{"compound": "BaPd3Ga2", "space_group": "P6/mmm", "system": "Au substituting for Pd, 1 in 18", "method": "DFT (PBEsol)", "energy of substitution [eV]": 0.70}
{"compound": "n = 2 Ruddlesden–Popper Sr3Ti2O7", "system": "selenium-on-oxygen substitution (SeO) (site 1 of 3), 1 in 28", "method": "DFT (PBEsol)", "energy of substitution [eV]": 5.29}
{"compound": "cubic cadmium monosulfide", "space_group": "F-43m, cubic", "system": "strontium-on-cadmium substitution (SrCd), 1 in 16", "method": "PET-OMat-S (machine-learned potential)", "energy of substitution [eV]": -2.26}
{"compound": "Ag4TeO4S", "space_group": "P213, cubic", "system": "carbon-on-sulfur substitution (CS), 1 in 4", "method": "r2SCAN meta-GGA", "energy of substitution [eV]": 4.18}